At the PBEsol on HSE06 geometries level, Cl on C's site next to Sc on Si's site in 4H-SiC (space group P63mc) (4H polytype, charge -1, spin 1/2, on the hexagonal site of C and the quasi-cubic site of Si, about C1 symmetry, nucleus: C with 4 Si at 1.86 to 1.90 Å, 4.37 Å from the atom with the most spin) shows a ¹³C isotropic hyperfine parameter a_iso of 31.3 MHz, a ¹³C anisotropic hyperfine parameter b (A∥ = a + 2b) of 0.81 MHz and a spin density integrated over the atom's Voronoi cell of 0.013 electrons.
At the PBEsol on HSE06 geometries level, the S–vacancy pair in cubic diamond (carbon) (charge -1, spin 1/2, about D3d symmetry, nucleus: C with 4 C at 1.54 to 1.56 Å, 4.42 Å from the atom with the most spin, mean of 6 alike) shows a ¹³C isotropic hyperfine parameter a_iso of 6.76 MHz, a ¹³C anisotropic hyperfine parameter b (A∥ = a + 2b) of 1.00 MHz and a spin density integrated over the atom's Voronoi cell of 0.008 electrons.